| crystal | space group | theory | computed E_gap [eV] |
|---|---|---|---|
| O13 P2 Te4 | #14 | HSE06 | 4.51 |
| Ba24 Ge7 O40 W1 | #119 | r²SCANh | 1.21 |
| KNaZnP2O7 | P21/c | HSE06 | 6.26 |
| ordered Sc₀.₁₂₅Al₀.₈₇₅N | #8 | DD-r²SCANH | 6.25 |
| Rb1 Se3 Tl1 | #36 | HSE06 | 1.29 |
| PtGe32Si31 | P-43m | HSE06 | 0.00 |
| CaGdTh(PO4)3 | P1 | HSE06 | 6.68 |
| Ba1 In4 Te7 | #31 | HSE06 | 1.57 |
| In8(AsClF5)(AsF6)7 | P1 | HSE06 | 4.25 |
| Cd16 Pb1 Se32 Zn15 | #119 | HSE06 | 1.35 |
| Ba1 Ge3 O9 Ti1 | #188 | r2SCAN | 3.71 |
| SiPN3 | P21 | HSE06 | 5.78 |